Calculated properties

gadolinium aluminate (R-3c, #167) by r2SCANh -> largest atomic spin magnetic moment 6.882 μ_B; vs experiment: GdAlO3 (Pnma): ordered moment 6.1 μB (for Gd, below 0.83 of the Néel temperature, neutron diffraction)
Zr4V2C3 (P31m) by optB88-vdW -> average volume per atom 14.9 Å3/atom
BaRu2Cd (R-3m) by PET-OMat-S (machine-learned potential) -> single-crystal elastic constant C44 8.64 GPa, Poisson's ratio (Hill) 0.394, polycrystalline longitudinal sound velocity 3.459 km s⁻¹, transverse sound velocity vt of the polycrystalline aggregate 1.445 km s⁻¹, Debye temperature from elastic constants 162.2 K
La2NbAsO8 (I-4m2, #119), +2% biaxial strain parallel to (100) by DFT-r2SCAN -> average volume per atom 16.2 Å3/atom